Q: What does r2SCAN-D4//ωB97X-D3(BJ) give for the gas-phase dissociative ionization e⁻ + Me-amd → CH3NC(CH3)NCH2⁺ + H + 2 e⁻ (parent molecule: the neutral radical of the N,N'-dimethylacetamidinato ligand) (remark: not checked against measurements)?
A: The E_th (thermochemical, 0 K) is 9.94 eV.

Q: What does CCSD(T)//ωB97X-D3(BJ) give for the loss of Cl⁻ from TiCl2(NH2)2 on gas-phase electron attachment to leave neutral TiCl(NH2)2 (remark: not checked against measurements; some of this molecule's thresholds have a large triples correction)?
A: The E_th (thermochemical, 0 K) is 0.84 eV.